compound; system; theory; remark; result
bare Cu(111); ordered monolayer of the amine C4H11N (R-NH2 → RNH2*, R = butyl), 5.21 molecules per nm², 2 per cell; optB88-vdW on rev-vdW-DF2 geometries; "not checked against measurements; not every molecule is bonded to the surface"; energy of reaction per attached molecule starting from the unfunctionalised substrate and the gas (negative if downhill) -1.01 eV
bare (0001) surface of α-Al2O3; ordered monolayer of the amine C8H19N (R-NH2 → RNH2*, R = octyl), coverage 5.11 molecules nm⁻², 1 per surface cell; optB88-vdW on rev-vdW-DF2 geometries; not checked against measurements; energy of reaction per attached molecule starting from the unfunctionalised substrate and the gas (negative if downhill) -2.39 eV
bare Co(0001); ordered monolayer of the thiol C2H6S (R-SH → RS* + ½ H2, R = ethyl), 4.76 molecules per nm², 1 per cell; rev-vdW-DF2; not checked against measurements; "energy of reaction per attached molecule starting from the unfunctionalised substrate and the gas (negative if downhill) -1.81 eV; grafting energy per unit area from the vapour onto the ungrafted surface (negative = favourable) -8.6 eV/nm²; WF of the uncoated surface 5.23 eV"
TiO2(101) (anatase, clean surface); ordered monolayer of the phosphonic acid C11H25O3P (R-PO(OH)2 → RPO3H* + H*, R = undecyl, H* on a surface anion), coverage 3.45 molecules nm⁻², 2 per surface cell; optB88-vdW on rev-vdW-DF2 geometries; not checked against measurements; energy of reaction per attached molecule starting from the unfunctionalised substrate and the gas (negative if downhill) -3.49 eV
pristine (0001) facet of Ru; ordered monolayer of the alkyne C14H26 (R-C≡CH → RCC* + ½ H2, R = dodecyl), coverage 5.29 molecules nm⁻², 1 per surface cell; r2SCAN+rVV10 on rev-vdW-DF2 geometries; not checked against measurements; "energy of reaction per attached molecule starting from the unfunctionalised substrate and the gas (negative if downhill) -3.54 eV; WF of the uncoated surface 5.16 eV"
pristine (110) facet of W; ordered monolayer of the sulfonic acid C8H18O3S (R-SO3H → RSO3* + ½ H2, R = octyl), coverage 4.04 molecules nm⁻², 2 per surface cell; r2SCAN+rVV10 on rev-vdW-DF2 geometries; not checked against measurements; "energy of reaction per attached molecule starting from the unfunctionalised substrate and the gas (negative if downhill) -3.26 eV; WF of the uncoated surface 5.02 eV"
clean TiN(100) surface; ordered monolayer of the phosphonic acid C4H11O3P (R-PO(OH)2 → RPO3* + H2, R = butyl), coverage 3.74 molecules nm⁻², 1 per surface cell; optB88-vdW on rev-vdW-DF2 geometries; not checked against measurements; energy of reaction per attached molecule starting from the unfunctionalised substrate and the gas (negative if downhill) -3.33 eV
pristine (110) facet of Mo; ordered monolayer of the carboxylic acid C13H23F3O2 (R-COOH → RCOO* + ½ H2, R = 12,12,12-trifluorododecyl), coverage 3.58 molecules nm⁻², 1 per surface cell; r2SCAN+rVV10 on rev-vdW-DF2 geometries; "not checked against measurements; a carboxylate has bent over, and binds through its carbon too"; energy of reaction per attached molecule starting from the unfunctionalised substrate and the gas (negative if downhill) -3.59 eV
HfO2(001) (monoclinic, clean surface); ordered monolayer of the phosphonic acid C12H27O3P (R-PO(OH)2 → RPO3H* + H*, R = dodecyl, H* on a surface anion), coverage 3.79 molecules nm⁻², 1 per surface cell; rev-vdW-DF2; "not checked against measurements; includes a rearrangement of the surface"; "energy of reaction per attached molecule starting from the unfunctionalised substrate and the gas (negative if downhill) -4.34 eV; grafting energy per unit area from the vapour onto the ungrafted surface (negative = favourable) -16.4 eV/nm²"